First-principles data

## 1T-PtTe2(0001) grown on tetragonal MgF2(101)
r2SCAN+rVV10 results
shortest distance across the interface: 3.04 angstrom
interfacial dipole shift: -0.295 eV

## Fm-3m Au(100) on Pmmn RuB2(110)
r2SCAN+rVV10 results
work of interfacial separation: 2.76 J/m²
shortest distance across the interface: 2.16 angstrom
Φ(film) − Φ(substrate): -0.262 eV

## R-3m PdCoO2(01-12) on I41/a CaWO4(112)
r2SCAN+rVV10 with HSE06 band edges results
remark: this method failed a lab check: a barrier's change between two metals on one substrate
electron barrier height: 1.86 eV
hole barrier height: 3.72 eV

## orthorhombic BaMgF4(010) grown on tetragonal CuGaSe2(110)
r2SCAN+rVV10 results
work of interfacial separation: 0.517 J/m²
shortest distance across the interface: 2.03 angstrom
interfacial dipole shift: -0.328 eV

## hexagonal GaN(10-10) grown on orthorhombic KAuO2(011)
r2SCAN+rVV10 results
work of interfacial separation: 1.18 J/m²
shortest distance across the interface: 1.98 angstrom
interfacial dipole shift: 1.93 eV

## L21 ScAu2In
r2SCAN meta-GGA results
formation energy from the elements: -0.7 eV/atom

## Cmcm TiSi2(010) on Ia-3d Gd3Ga5O12(110)
r2SCAN+rVV10 with HSE06 band edges results
remark: this method failed a lab check: a barrier's change between two metals on one substrate; 4f levels left out
electron barrier height: 0.906 eV
hole barrier height: 4.29 eV

## cubic Ge(110) grown on tetragonal CuGaSe2(110)
r2SCAN+rVV10 results
work of interfacial separation: 1.61 J/m²
shortest distance across the interface: 2.30 angstrom
interfacial dipole shift: 0.0405 eV

## TiO2(101) [I4_1/amd] contacted by hexagonal YCu5(10-10)
r2SCAN+rVV10 with HSE06 band edges results
remark: this method failed a lab check: a barrier's change between two metals on one substrate
electron barrier height: 0.0619 eV
hole barrier height: 3.53 eV

## P63/mmc BN(0001) on F-43m GaSb(111)A, fit 2
r2SCAN+rVV10 results
work of interfacial separation: 0.348 J/m²
shortest distance across the interface: 3.40 angstrom
interfacial dipole shift: -0.476 eV

## TiSi2-type RuAl2(111) grown on hexagonal MoSe2(0001)
r2SCAN+rVV10 results
work of interfacial separation: 0.711 J/m²
shortest distance across the interface: 2.49 angstrom
interfacial dipole shift: -0.145 eV

## In0.25Al0.3125Ga0.4375As–In0.5625Al0.4375As0.75P0.25 heterointerface grown on InP(001)
HSE06 + SOC results
conduction band step from the first layer to the second layer: 0.126 eV
valence band step from the second layer to the first layer: 0.244 eV
computed energy gap of the first layer: 1.11 eV
computed energy gap of the second layer: 1.48 eV

## fcc Cu(100) grown on cubic Ba2MgWO6(100)
r2SCAN+rVV10 results
remark: this method failed a lab check: work of separation
work of interfacial separation: 1.18 J/m²

## tetragonal ZnGeAs2(110) deposited on monoclinic MgMoO4(110)
r2SCAN+rVV10 with HSE06 band edges results
valence band step from the substrate to the film: 3.21 eV
conduction band step from the substrate to the film: -0.880 eV

## Ga0.75Al0.25As–GaP0.5As0.5 heterointerface grown on GaAs(001)
HSE06 + SOC results
conduction band step from the first layer to the second layer: 0.109 eV
valence band step from the second layer to the first layer: 0.00143 eV
computed energy gap of the first layer: 1.62 eV
computed energy gap of the second layer: 1.73 eV

## hexagonal InGaO3(10-12) grown on tetragonal AgGaSe2(110), lattice match 2
r2SCAN+rVV10 results
work of interfacial separation: 1.04 J/m²
shortest distance across the interface: 1.81 angstrom
interfacial dipole shift: 0.329 eV

## Pa-3 MgSe2(110) on Pm-3m RbCaF3(110), fit 3
r2SCAN+rVV10 with HSE06 band edges results
valence band step from the substrate to the film: 4.49 eV
conduction band step from the substrate to the film: -1.56 eV

## bcc Mo(110) grown on trigonal Si3N4(10-10)
r2SCAN+rVV10 results
shortest distance across the interface: 2.13 angstrom
interfacial dipole shift: -1.32 eV

## cubic CsBr(110) deposited on cubic GaSb(110)
r2SCAN+rVV10 with HSE06 band edges results
valence band step from the substrate to the film: -1.88 eV
conduction band step from the substrate to the film: 3.07 eV

## tetragonal InGaSb2(112) [zincblende (110)] grown on tetragonal LaCuOSe(100)
r2SCAN+rVV10 results
work of interfacial separation: 0.562 J/m²
shortest distance across the interface: 2.77 angstrom
interfacial dipole shift: 0.755 eV

## Th3Ge2 [P4/mbm]
r2SCAN+rVV10 results
W_adh with MgO(001) (DFT, r²SCAN+rVV10): 0.80 J/m²

## tetragonal NiF2(100) grown on tetragonal ZrO2(100)
r2SCAN+rVV10 results
work of interfacial separation: 1.08 J/m²
shortest distance across the interface: 1.90 angstrom
interfacial dipole shift: 2.31 eV

## Ru(0001) on Na2O(110) (antifluorite structure)
r2SCAN+rVV10 with HSE06 band edges results
electron barrier height: 0.781 eV

## monoclinic Cu3ScO6 [C2/m, No. 12]
r2SCAN meta-GGA results
magnetic moment: 0.0 μ_B/atom

## hexagonal CdSe(11-20) grown on trigonal La2O3(0001)
r2SCAN+rVV10 results
work of interfacial separation: 0.641 J/m²
shortest distance across the interface: 2.24 angstrom
interfacial dipole shift: 0.921 eV

## InP–Hg0.25Cd0.75S0.4375Se0.5625 heterointerface grown on InP(110)
HSE06 + SOC results
remark: this method failed a lab check: barrier for electrons
conduction band step from the first layer to the second layer: -0.533 eV

## C15 YNi2(110) grown on monoclinic HfS3(001)
r2SCAN+rVV10 results
remark: this method failed a lab check: work of separation
work of interfacial separation: 2.98 J/m²

## tetragonal TiAlN2(001) [rock salt (100)] grown on tetragonal BaTiO3(100)
r2SCAN+rVV10 results
shortest distance across the interface: 1.97 angstrom
interfacial dipole shift: -2.79 eV

## Tl/CdS(10-10) Schottky junction
r2SCAN meta-GGA results
areal energy density of the interface: 0.229 J/m²

## orthorhombic CrB(021) grown on hexagonal MoS2(0001)
r2SCAN+rVV10 results
remark: this method failed a lab check: work of separation
work of interfacial separation: 2.24 J/m²

## rhombohedral Sr2NBr(10-11) grown on monoclinic Cu2SiS3(010)
r2SCAN+rVV10 results
work of interfacial separation: 0.523 J/m²
shortest distance across the interface: 2.32 angstrom
interfacial dipole shift: -1.46 eV

## vertical GaSe/In2Se3-oct heterostructure of monolayers
r2SCAN+rVV10 results
Eb: 12.5 meV Å⁻²
d_interlayer: 3.50 angstrom
dipole-induced potential step at the interface: -0.161 eV